polar orthorhombic (Pca21) Hf0.5Zr0.5O2 with Ba on 6.25% of the cation sites and compensating vacancies on 3.12% of the O sites, (111) film at -2% biaxial strain, one quasi-random Hf15Zr15Ba2O62 cell by r2SCAN+rVV10 → mean net Bader charge of Ba 1.53 e, mean net Bader charge of Hf 2.71 e, mean net Bader charge of Zr 2.67 e, mean net Bader charge of O -1.35 e